Relaxed structures from a DFT study of O at the Σ5 (001) twist grain boundary in fcc Rh

They can include metastable forms and reference structures, such as a clean host or a free molecule. Learned potentials proposed many of the starting structures, and made any amorphous part.

A periodic cell (ORh150), relaxed in r2SCAN with the first 20 atoms held:
151
Lattice="6.0093 6.0093 0 -6.0093 6.0093 0 -1.7949 2.9904 29.013" pbc="T T T"
Rh 1.199 3.612 0.053
Rh 1.199 9.621 0.053
Rh -1.803 6.61 1.849
Rh 4.206 6.611 1.849
Rh 0.623 1.818 2.097
Rh -0.586 4.186 2.097
Rh -4.228 5.393 2.096
Rh 1.781 5.392 2.096
Rh 0.623 7.827 2.097
Rh -3.02 9.035 2.098
Rh 2.989 9.035 2.098
Rh -0.586 10.195 2.097
Rh -1.814 4.178 28.816
Rh -4.18 5.386 28.814
Rh -3.021 7.82 28.818
Rh 2.988 7.82 28.818
Rh -5.389 9.029 28.817
Rh 0.62 9.029 28.817
Rh -1.814 10.187 28.816
Rh -4.18 11.394 28.814
Rh -1.207 2.407 3.908
Rh 1.201 3.622 3.948
Rh -2.401 4.839 3.909
Rh 3.608 4.838 3.909
Rh -0.014 6.028 3.908
Rh -3.595 7.222 3.908
Rh 2.414 7.221 3.91
Rh -1.206 8.417 3.908
Rh 1.202 9.631 3.946
Rh -0.015 12.038 3.909
Rh 0.597 1.826 5.817
Rh -0.61 4.241 5.815
Rh -4.207 5.448 5.818
Rh 1.803 5.449 5.819
Rh -1.805 6.642 5.816
Rh 4.205 6.642 5.818
Rh 0.599 7.837 5.816
Rh -3.001 9.044 5.814
Rh 3.01 9.045 5.815
Rh -0.611 10.25 5.815
Rh -1.198 2.452 7.711
Rh 1.194 3.653 7.713
Rh -2.414 4.852 7.709
Rh -0.002 6.058 7.709
Rh -3.607 7.264 7.71
Rh 2.408 7.266 7.712
Rh -1.2 8.462 7.706
Rh 1.194 9.664 7.717
Rh -2.414 10.857 7.71
Rh -0.005 12.062 7.712
Rh -0.6 4.286 9.596
Rh -4.215 5.472 9.614
Rh 1.799 5.476 9.603
Rh -1.814 6.671 9.595
Rh 4.203 6.666 9.603
Rh -5.403 7.868 9.61
Rh 0.599 7.881 9.604
Rh -3.015 9.074 9.609
Rh 2.996 9.08 9.606
Rh -0.607 10.287 9.613
Rh -1.196 2.489 11.461
Rh 1.204 3.693 11.505
Rh -2.422 4.893 11.507
Rh -0.004 6.106 11.495
Rh -3.604 7.271 11.523
Rh 2.387 7.285 11.499
Rh -1.21 8.492 11.491
Rh 1.193 9.702 11.527
Rh -2.427 10.897 11.514
Rh 0.011 12.092 11.52
Rh -0.635 4.286 13.304
Rh 4.229 6.748 13.302
Rh -5.388 7.911 13.346
Rh -2.988 9.096 13.341
Rh 3.016 9.067 13.315
Rh -1.795 6.697 13.357
Rh 0.583 7.919 13.362
Rh -0.65 10.3 13.354
Rh 1.72 5.49 13.479
Rh -4.211 5.451 13.579
Rh -1.088 2.564 15.224
Rh -2.45 11.454 15.29
Rh -1.187 8.332 15.421
Rh -2.398 5.895 15.637
Rh -4.782 7.04 15.642
Rh 1.219 7.12 15.635
Rh 0.067 4.798 15.657
Rh -3.714 9.372 15.691
Rh 2.395 9.553 15.654
Rh 0.081 10.69 15.682
O 4.194 7.049 16.221
Rh -1.782 4.113 17.492
Rh -4.165 5.292 17.548
Rh 1.837 5.308 17.491
Rh -0.585 6.541 17.485
Rh -2.997 7.693 17.507
Rh -5.438 8.91 17.505
Rh 0.582 8.923 17.514
Rh -1.801 10.088 17.491
Rh 2.917 7.766 17.55
Rh -0.494 12.471 17.569
Rh -1.197 2.326 19.42
Rh 0 4.726 19.397
Rh -2.38 5.934 19.419
Rh -4.793 7.133 19.425
Rh 1.2 7.126 19.418
Rh -1.193 8.318 19.42
Rh -3.589 9.528 19.396
Rh 2.416 9.529 19.43
Rh 0 10.719 19.427
Rh -2.397 11.928 19.411
Rh -1.794 4.138 21.308
Rh -4.199 5.344 21.312
Rh 1.807 5.339 21.307
Rh -0.59 6.54 21.314
Rh -2.992 7.741 21.309
Rh 3.01 7.734 21.308
Rh 0.609 8.942 21.315
Rh -5.396 8.951 21.3
Rh -1.801 10.144 21.308
Rh -0.591 12.552 21.308
Rh 0.013 4.753 23.202
Rh -2.398 5.949 23.206
Rh -4.803 7.166 23.205
Rh 1.21 7.16 23.209
Rh -7.211 8.359 23.201
Rh -1.2 8.36 23.205
Rh -3.6 9.56 23.199
Rh 2.411 9.56 23.2
Rh 0.013 10.764 23.202
Rh -2.396 11.957 23.205
Rh -1.788 4.169 25.097
Rh -4.203 5.378 25.096
Rh -0.596 6.571 25.096
Rh -2.998 7.766 25.097
Rh 3.015 7.765 25.097
Rh -5.411 8.972 25.098
Rh 0.599 8.972 25.096
Rh -1.789 10.177 25.098
Rh -4.203 11.386 25.098
Rh -0.597 12.581 25.094
Rh 0.002 4.797 27.005
Rh -2.385 5.99 27.004
Rh -4.817 7.184 27.005
Rh 1.194 7.185 27.005
Rh -7.203 8.376 27.008
Rh -1.193 8.376 27.007
Rh -3.601 9.592 26.968
Rh 2.409 9.592 26.966
Rh 0.003 10.806 27.004
Rh -2.384 12 27.005

A periodic cell (ORh150), relaxed in r2SCAN with the first 20 atoms held:
151
Lattice="6.0093 6.0093 0 -6.0093 6.0093 0 -1.7949 2.9904 29.013" pbc="T T T"
Rh 1.199 3.612 0.053
Rh 1.199 9.621 0.053
Rh -1.803 6.61 1.849
Rh 4.206 6.611 1.849
Rh 0.623 1.818 2.097
Rh -0.586 4.186 2.097
Rh -4.228 5.393 2.096
Rh 1.781 5.392 2.096
Rh 0.623 7.827 2.097
Rh -3.02 9.035 2.098
Rh 2.989 9.035 2.098
Rh -0.586 10.195 2.097
Rh -1.814 4.178 28.816
Rh -4.18 5.386 28.814
Rh -3.021 7.82 28.818
Rh 2.988 7.82 28.818
Rh -5.389 9.029 28.817
Rh 0.62 9.029 28.817
Rh -1.814 10.187 28.816
Rh -4.18 11.394 28.814
Rh -1.205 2.407 3.909
Rh 1.205 3.621 3.947
Rh -2.398 4.839 3.909
Rh 3.611 4.84 3.907
Rh -0.01 6.029 3.909
Rh -3.592 7.221 3.907
Rh 2.414 7.222 3.91
Rh -1.205 8.417 3.907
Rh 1.204 9.631 3.946
Rh -0.013 12.038 3.909
Rh 0.6 1.828 5.816
Rh -0.605 4.241 5.817
Rh -4.2 5.447 5.816
Rh 1.808 5.448 5.819
Rh -1.798 6.646 5.812
Rh 4.207 6.639 5.816
Rh 0.602 7.838 5.816
Rh -2.994 9.046 5.817
Rh 3.015 9.044 5.817
Rh -0.607 10.251 5.818
Rh -1.193 2.446 7.705
Rh 1.206 3.654 7.713
Rh -2.406 4.858 7.702
Rh 0.001 6.06 7.711
Rh -3.598 7.267 7.709
Rh 2.41 7.264 7.715
Rh -1.196 8.462 7.711
Rh 1.198 9.665 7.714
Rh -2.402 10.858 7.718
Rh 0.008 12.061 7.709
Rh -0.595 4.271 9.59
Rh -4.203 5.483 9.603
Rh 1.802 5.466 9.603
Rh -1.809 6.674 9.601
Rh 4.217 6.667 9.593
Rh -5.388 7.867 9.603
Rh 0.603 7.882 9.611
Rh -3.006 9.075 9.626
Rh 3.003 9.092 9.593
Rh -0.59 10.282 9.624
Rh -1.165 2.499 11.472
Rh 1.22 3.677 11.529
Rh -2.424 4.878 11.505
Rh -0.093 6.035 11.471
Rh -3.593 7.257 11.535
Rh 2.507 7.34 11.451
Rh -1.172 8.492 11.53
Rh 1.201 9.722 11.528
Rh -2.436 10.901 11.516
Rh 0.003 12.12 11.512
O 1.186 6.751 12.798
Rh 3.085 9.119 13.338
Rh -0.71 10.437 13.327
Rh -0.612 4.248 13.367
Rh -1.791 6.68 13.385
Rh 4.226 6.759 13.377
Rh -5.406 7.905 13.384
Rh -2.941 9.005 13.361
Rh -4.195 5.465 13.6
Rh 0.556 8.357 13.733
Rh 1.914 5.228 13.799
Rh -1.204 2.338 15.438
Rh -1.284 8.308 15.539
Rh 0.013 4.731 15.706
Rh -2.418 5.879 15.659
Rh 1.228 7.05 15.716
Rh -4.795 7.101 15.662
Rh -3.64 9.512 15.715
Rh 2.356 9.511 15.665
Rh 0.018 10.711 15.678
Rh -2.38 11.896 15.674
Rh -1.81 4.095 17.494
Rh -4.211 5.306 17.529
Rh -0.615 6.513 17.52
Rh -3.006 7.695 17.526
Rh 3.02 7.717 17.499
Rh -5.426 8.905 17.514
Rh 0.58 8.911 17.506
Rh -1.799 10.104 17.514
Rh -0.595 12.537 17.496
Rh 1.813 5.299 17.558
Rh -1.206 2.318 19.408
Rh -0.008 4.72 19.415
Rh -2.402 5.917 19.418
Rh -4.814 7.126 19.424
Rh 1.201 7.132 19.415
Rh -1.2 8.324 19.419
Rh -3.601 9.511 19.424
Rh 2.403 9.52 19.408
Rh -0.009 10.734 19.411
Rh -2.394 11.94 19.412
Rh -1.807 4.134 21.305
Rh -4.208 5.336 21.312
Rh 1.803 5.337 21.307
Rh -0.594 6.539 21.311
Rh -3.004 7.733 21.31
Rh 3.003 7.739 21.307
Rh -5.41 8.946 21.309
Rh 0.599 8.951 21.307
Rh -1.807 10.146 21.308
Rh -0.599 12.55 21.313
Rh 0.007 4.752 23.204
Rh -2.401 5.948 23.204
Rh -4.807 7.161 23.205
Rh 1.202 7.162 23.204
Rh -7.217 8.356 23.201
Rh -1.207 8.357 23.201
Rh -3.604 9.559 23.202
Rh 2.404 9.559 23.203
Rh 0.005 10.762 23.206
Rh -2.404 11.958 23.204
Rh -1.791 4.167 25.098
Rh -4.206 5.377 25.097
Rh -0.6 6.57 25.094
Rh -3.001 7.765 25.097
Rh 3.009 7.765 25.097
Rh -5.414 8.97 25.097
Rh 0.595 8.972 25.098
Rh -1.793 10.177 25.098
Rh -4.208 11.386 25.097
Rh -0.6 12.579 25.096
Rh -0.001 4.797 27.005
Rh -2.388 5.991 27.004
Rh -4.818 7.184 27.006
Rh 1.191 7.184 27.005
Rh -7.204 8.375 27.008
Rh -1.194 8.375 27.007
Rh -3.602 9.592 26.967
Rh 2.407 9.592 26.967
Rh -0.001 10.807 27.004
Rh -2.388 12 27.005

A periodic cell (ORh150), relaxed in r2SCAN with the first 20 atoms held:
151
Lattice="6.0093 6.0093 0 -6.0093 6.0093 0 -1.7949 2.9904 29.013" pbc="T T T"
Rh 1.199 3.612 0.053
Rh 1.199 9.621 0.053
Rh -1.803 6.61 1.849
Rh 4.206 6.611 1.849
Rh 0.623 1.818 2.097
Rh -0.586 4.186 2.097
Rh -4.228 5.393 2.096
Rh 1.781 5.392 2.096
Rh 0.623 7.827 2.097
Rh -3.02 9.035 2.098
Rh 2.989 9.035 2.098
Rh -0.586 10.195 2.097
Rh -1.814 4.178 28.816
Rh -4.18 5.386 28.814
Rh -3.021 7.82 28.818
Rh 2.988 7.82 28.818
Rh -5.389 9.029 28.817
Rh 0.62 9.029 28.817
Rh -1.814 10.187 28.816
Rh -4.18 11.394 28.814
Rh -1.222 2.388 3.907
Rh 1.187 3.606 3.947
Rh -2.416 4.82 3.909
Rh 3.593 4.821 3.908
Rh -0.031 6.012 3.907
Rh -3.611 7.206 3.91
Rh 2.398 7.206 3.91
Rh -1.222 8.399 3.907
Rh 1.187 9.615 3.946
Rh -0.03 12.021 3.909
Rh 0.567 1.793 5.816
Rh -0.64 4.205 5.816
Rh -4.238 5.415 5.819
Rh 1.771 5.413 5.819
Rh -1.835 6.606 5.815
Rh 4.173 6.608 5.817
Rh 0.566 7.802 5.814
Rh -3.029 9.01 5.815
Rh 2.98 9.011 5.815
Rh -0.641 10.217 5.815
Rh -1.245 2.402 7.71
Rh 1.151 3.601 7.714
Rh -2.458 4.801 7.709
Rh -0.048 6.003 7.71
Rh -3.646 7.214 7.711
Rh 2.359 7.214 7.709
Rh -1.246 8.409 7.705
Rh 1.146 9.613 7.711
Rh -2.459 10.811 7.712
Rh -0.049 12.017 7.711
Rh -0.66 4.214 9.609
Rh -4.274 5.407 9.603
Rh 1.74 5.402 9.614
Rh -1.864 6.6 9.604
Rh 4.141 6.602 9.601
Rh -5.465 7.81 9.607
Rh 0.539 7.803 9.599
Rh -3.077 9.01 9.613
Rh 2.924 9.018 9.596
Rh -0.672 10.215 9.603
Rh -1.291 2.412 11.461
Rh 1.129 3.619 11.521
Rh -2.491 4.811 11.504
Rh -0.062 6.015 11.522
Rh -3.685 7.185 11.514
Rh 2.318 7.191 11.506
Rh -1.283 8.406 11.491
Rh 1.107 9.611 11.494
Rh -2.49 10.809 11.523
Rh -0.076 12.004 11.499
Rh -0.701 4.229 13.347
Rh -1.89 6.628 13.345
Rh 4.153 6.621 13.315
Rh -5.547 7.837 13.302
Rh 2.925 8.979 13.305
Rh 0.514 7.822 13.357
Rh -3.089 8.968 13.352
Rh -0.707 10.199 13.36
Rh -4.289 5.321 13.479
Rh 1.759 5.407 13.578
Rh -1.359 2.507 15.218
Rh -4.235 7.165 15.282
Rh -1.124 8.417 15.417
Rh 0.173 4.822 15.643
Rh 1.316 7.207 15.635
Rh 0.092 10.823 15.636
Rh -2.159 5.89 15.694
Rh -3.478 9.687 15.683
Rh 2.416 9.67 15.662
Rh -2.34 11.999 15.651
O -5.843 7.789 16.223
Rh -1.696 4.164 17.503
Rh -4.105 5.434 17.487
Rh 1.921 5.439 17.548
Rh -0.478 6.606 17.508
Rh -2.876 7.804 17.494
Rh 3.099 7.822 17.491
Rh 0.671 9.018 17.485
Rh -1.711 10.187 17.514
Rh -0.554 12.519 17.545
Rh -5.256 9.112 17.569
Rh -1.123 2.395 19.419
Rh 0.077 4.812 19.424
Rh -2.316 6.014 19.397
Rh -4.716 7.205 19.411
Rh 1.28 7.224 19.42
Rh -1.105 8.41 19.42
Rh -3.505 9.605 19.428
Rh 2.487 9.606 19.394
Rh 0.085 10.804 19.416
Rh -2.317 12.02 19.433
Rh -1.74 4.208 21.3
Rh -4.136 5.403 21.307
Rh 1.868 5.404 21.313
Rh -0.53 6.612 21.313
Rh -2.933 7.8 21.307
Rh 3.075 7.81 21.308
Rh -5.341 9.012 21.304
Rh 0.672 9.013 21.31
Rh -1.731 10.214 21.315
Rh -0.523 12.615 21.312
Rh 0.056 4.801 23.205
Rh -2.349 5.998 23.202
Rh -4.753 7.212 23.205
Rh 1.256 7.211 23.205
Rh -7.163 8.409 23.201
Rh -1.155 8.411 23.204
Rh -3.553 9.61 23.199
Rh 2.458 9.611 23.2
Rh 0.063 10.814 23.209
Rh -2.349 12.009 23.203
Rh -1.756 4.202 25.099
Rh -4.169 5.411 25.099
Rh -0.564 6.604 25.095
Rh -2.964 7.799 25.096
Rh 3.044 7.8 25.094
Rh -5.379 9.005 25.096
Rh 0.63 9.006 25.098
Rh -1.756 10.213 25.098
Rh -4.17 11.421 25.096
Rh -0.563 12.617 25.095
Rh 0.018 4.815 27.005
Rh -2.368 6.007 27.006
Rh -4.799 7.202 27.004
Rh 1.211 7.202 27.003
Rh -7.187 8.392 27.007
Rh -1.178 8.392 27.006
Rh -3.585 9.609 26.967
Rh 2.425 9.609 26.967
Rh 0.017 10.825 27.006
Rh -2.369 12.016 27.005

A periodic cell (ORh150), relaxed in r2SCAN with the first 20 atoms held:
151
Lattice="6.0093 6.0093 0 -6.0093 6.0093 0 -1.7949 2.9904 29.013" pbc="T T T"
Rh 1.199 3.612 0.053
Rh 1.199 9.621 0.053
Rh -1.803 6.61 1.849
Rh 4.206 6.611 1.849
Rh 0.623 1.818 2.097
Rh -0.586 4.186 2.097
Rh -4.228 5.393 2.096
Rh 1.781 5.392 2.096
Rh 0.623 7.827 2.097
Rh -3.02 9.035 2.098
Rh 2.989 9.035 2.098
Rh -0.586 10.195 2.097
Rh -1.814 4.178 28.816
Rh -4.18 5.386 28.814
Rh -3.021 7.82 28.818
Rh 2.988 7.82 28.818
Rh -5.389 9.029 28.817
Rh 0.62 9.029 28.817
Rh -1.814 10.187 28.816
Rh -4.18 11.394 28.814
Rh -1.19 2.391 3.907
Rh 1.218 3.607 3.947
Rh -2.383 4.824 3.908
Rh 3.625 4.823 3.91
Rh 0.004 6.014 3.91
Rh -3.577 7.207 3.908
Rh 2.432 7.206 3.907
Rh -1.19 8.402 3.907
Rh 1.219 9.616 3.947
Rh 0.005 12.022 3.909
Rh 0.633 1.797 5.814
Rh -0.577 4.212 5.815
Rh -4.17 5.419 5.819
Rh 1.839 5.417 5.819
Rh -1.77 6.613 5.817
Rh 4.24 6.611 5.816
Rh 0.633 7.806 5.815
Rh -2.965 9.014 5.814
Rh 3.045 9.014 5.813
Rh -0.575 10.219 5.816
Rh -1.145 2.407 7.705
Rh 1.242 3.61 7.714
Rh -2.362 4.809 7.709
Rh 0.047 6.011 7.71
Rh -3.555 7.222 7.712
Rh 2.46 7.219 7.709
Rh -1.146 8.415 7.71
Rh 1.247 9.619 7.712
Rh -2.361 10.813 7.71
Rh 0.049 12.021 7.713
Rh -0.54 4.217 9.609
Rh -4.144 5.418 9.614
Rh 1.87 5.412 9.603
Rh -1.746 6.605 9.604
Rh 4.277 6.613 9.598
Rh -5.336 7.817 9.612
Rh 0.682 7.81 9.595
Rh -2.948 9.018 9.608
Rh 3.067 9.024 9.599
Rh -0.536 10.225 9.605
Rh -1.123 2.411 11.491
Rh 1.282 3.631 11.516
Rh -2.339 4.806 11.521
Rh 0.09 6.009 11.503
Rh -3.532 7.199 11.519
Rh 2.5 7.214 11.492
Rh -1.115 8.404 11.46
Rh 1.288 9.635 11.508
Rh -2.326 10.834 11.499
Rh 0.089 12.03 11.524
Rh -0.517 4.193 13.343
Rh -1.704 6.59 13.345
Rh 0.682 7.848 13.305
Rh -2.863 8.99 13.301
Rh -0.546 10.206 13.315
Rh 4.312 6.628 13.359
Rh -5.325 7.863 13.356
Rh 3.094 9.006 13.355
Rh 1.886 5.492 13.482
Rh -4.161 5.411 13.578
Rh -1.036 8.297 15.22
Rh -4.168 9.651 15.285
Rh -1.271 2.386 15.416
Rh -2.566 5.98 15.641
Rh 2.299 9.604 15.638
Rh -2.485 11.997 15.635
Rh -0.234 4.909 15.697
Rh -4.925 7.124 15.681
Rh 1.198 7.14 15.658
Rh -0.052 10.821 15.653
O -2.561 9.023 16.225
Rh -1.916 4.195 17.508
Rh -4.314 5.362 17.548
Rh 1.712 5.369 17.488
Rh -0.698 6.638 17.502
Rh 2.946 7.792 17.485
Rh -5.526 9.007 17.494
Rh 0.518 8.988 17.493
Rh -1.839 10.301 17.547
Rh -0.682 12.634 17.514
Rh -3.147 7.699 17.568
Rh -1.285 2.391 19.42
Rh -0.079 4.788 19.397
Rh -2.471 5.991 19.424
Rh -4.897 7.204 19.43
Rh 1.129 7.204 19.397
Rh -1.268 8.405 19.419
Rh -3.687 9.605 19.409
Rh 2.337 9.585 19.418
Rh -0.077 10.802 19.432
Rh -2.479 12.018 19.416
Rh -1.863 4.19 21.309
Rh -4.261 5.399 21.313
Rh 1.742 5.4 21.307
Rh -0.653 6.595 21.304
Rh -3.062 7.799 21.304
Rh 2.943 7.797 21.311
Rh -5.47 9.01 21.307
Rh 0.54 9.001 21.308
Rh -1.87 10.206 21.307
Rh -0.662 12.607 21.32
Rh -0.039 4.798 23.201
Rh -2.443 5.995 23.206
Rh -4.851 7.207 23.202
Rh 1.157 7.206 23.202
Rh -7.26 8.4 23.204
Rh -1.252 8.402 23.201
Rh -3.652 9.604 23.203
Rh 2.36 9.606 23.202
Rh -0.038 10.805 23.203
Rh -2.45 12 23.209
Rh -1.822 4.199 25.097
Rh -4.237 5.407 25.096
Rh -0.631 6.601 25.096
Rh -3.032 7.796 25.095
Rh 2.978 7.795 25.097
Rh -5.445 9.002 25.098
Rh 0.565 9.002 25.098
Rh -1.823 10.205 25.097
Rh -4.238 11.416 25.099
Rh -0.631 12.609 25.095
Rh -0.016 4.814 27.006
Rh -2.404 6.005 27.003
Rh -4.834 7.198 27.006
Rh 1.175 7.198 27.006
Rh -7.218 8.392 27.006
Rh -1.21 8.391 27.007
Rh -3.617 9.604 26.967
Rh 2.392 9.605 26.967
Rh -0.015 10.823 27.005
Rh -2.403 12.014 27.003

A periodic cell (ORh150), relaxed in r2SCAN with the first 20 atoms held:
151
Lattice="6.0093 6.0093 0 -6.0093 6.0093 0 -1.7949 2.9904 29.013" pbc="T T T"
Rh 1.199 3.612 0.053
Rh 1.199 9.621 0.053
Rh -1.803 6.61 1.849
Rh 4.206 6.611 1.849
Rh 0.623 1.818 2.097
Rh -0.586 4.186 2.097
Rh -4.228 5.393 2.096
Rh 1.781 5.392 2.096
Rh 0.623 7.827 2.097
Rh -3.02 9.035 2.098
Rh 2.989 9.035 2.098
Rh -0.586 10.195 2.097
Rh -1.814 4.178 28.816
Rh -4.18 5.386 28.814
Rh -3.021 7.82 28.818
Rh 2.988 7.82 28.818
Rh -5.389 9.029 28.817
Rh 0.62 9.029 28.817
Rh -1.814 10.187 28.816
Rh -4.18 11.394 28.814
Rh -1.223 2.391 3.906
Rh 1.186 3.609 3.947
Rh -2.417 4.822 3.909
Rh 3.594 4.823 3.909
Rh -0.031 6.012 3.909
Rh -3.612 7.208 3.911
Rh 2.397 7.207 3.91
Rh -1.222 8.401 3.908
Rh 1.187 9.615 3.947
Rh -0.031 12.023 3.907
Rh 0.562 1.798 5.811
Rh -0.644 4.21 5.814
Rh -4.237 5.421 5.816
Rh 1.772 5.418 5.819
Rh -1.835 6.612 5.819
Rh 4.173 6.612 5.82
Rh 0.569 7.805 5.815
Rh -3.03 9.015 5.817
Rh 2.979 9.013 5.819
Rh -0.642 10.217 5.814
Rh -1.246 2.404 7.711
Rh 1.144 3.607 7.714
Rh -2.461 4.804 7.71
Rh -0.047 6.008 7.714
Rh -3.656 7.221 7.704
Rh 2.362 7.225 7.718
Rh -1.241 8.415 7.705
Rh 1.152 9.624 7.712
Rh -2.46 10.821 7.709
Rh -0.051 12.019 7.709
Rh -0.674 4.208 9.611
Rh -4.282 5.412 9.603
Rh 1.744 5.408 9.603
Rh -1.881 6.608 9.588
Rh 4.143 6.608 9.62
Rh -5.474 7.804 9.605
Rh 0.542 7.822 9.597
Rh -3.07 9.021 9.59
Rh 2.938 9.026 9.625
Rh -0.659 10.236 9.602
Rh -1.285 2.434 11.53
Rh 1.175 3.511 11.473
Rh -2.509 4.806 11.527
Rh -0.131 6.115 11.451
Rh -3.676 7.186 11.504
Rh 2.317 7.173 11.516
Rh -1.302 8.45 11.472
Rh 1.1 9.617 11.513
Rh -2.475 10.835 11.527
Rh -0.05 12.032 11.534
O 0.456 4.79 12.795
Rh -1.912 6.687 13.339
Rh 2.781 8.903 13.322
Rh 4.212 6.672 13.361
Rh -5.48 7.824 13.384
Rh 0.449 7.834 13.379
Rh -3.047 9.001 13.366
Rh -0.695 10.218 13.383
Rh -4.266 5.415 13.6
Rh -1.148 4.157 13.735
Rh 1.981 5.515 13.798
Rh -1.14 8.404 15.441
Rh -1.1 2.308 15.537
Rh 0.159 4.825 15.719
Rh -2.297 5.954 15.667
Rh -4.679 7.184 15.656
Rh 1.322 7.225 15.671
Rh -3.534 9.618 15.704
Rh 2.508 9.622 15.676
Rh 0.108 10.817 15.664
Rh -2.304 11.976 15.715
Rh -1.704 4.173 17.505
Rh -4.106 5.393 17.527
Rh -0.507 6.615 17.5
Rh -2.897 7.796 17.496
Rh 3.114 7.807 17.516
Rh -5.314 8.989 17.519
Rh 0.683 9.008 17.497
Rh -1.699 10.186 17.511
Rh -0.486 12.608 17.525
Rh 1.91 5.409 17.558
Rh -1.113 2.392 19.419
Rh 0.075 4.797 19.412
Rh -2.312 5.996 19.408
Rh -4.718 7.201 19.418
Rh 1.279 7.209 19.413
Rh -1.118 8.397 19.408
Rh -3.52 9.598 19.415
Rh 2.484 9.596 19.412
Rh 0.08 10.799 19.421
Rh -2.303 12.015 19.425
Rh -1.742 4.195 21.307
Rh -4.137 5.397 21.311
Rh 1.872 5.399 21.307
Rh -0.531 6.597 21.311
Rh -2.935 7.796 21.304
Rh 3.072 7.797 21.308
Rh -5.34 9.01 21.307
Rh 0.667 9.004 21.308
Rh -1.738 10.204 21.309
Rh -0.526 12.61 21.314
Rh 0.058 4.797 23.204
Rh -2.351 5.994 23.205
Rh -4.756 7.208 23.204
Rh 1.252 7.206 23.203
Rh -7.164 8.403 23.201
Rh -1.155 8.402 23.201
Rh -3.553 9.604 23.202
Rh 2.455 9.603 23.203
Rh 0.059 10.807 23.205
Rh -2.351 12.004 23.205
Rh -1.757 4.199 25.098
Rh -4.171 5.408 25.097
Rh -0.564 6.601 25.095
Rh -2.965 7.797 25.096
Rh 3.044 7.795 25.095
Rh -5.38 9.003 25.096
Rh 0.63 9.002 25.098
Rh -1.757 10.208 25.098
Rh -4.171 11.416 25.097
Rh -0.565 12.611 25.096
Rh 0.016 4.813 27.005
Rh -2.369 6.006 27.006
Rh -4.8 7.199 27.004
Rh 1.21 7.199 27.004
Rh -7.188 8.391 27.006
Rh -1.177 8.391 27.006
Rh -3.585 9.606 26.967
Rh 2.424 9.607 26.967
Rh 0.017 10.823 27.006
Rh -2.369 12.015 27.006
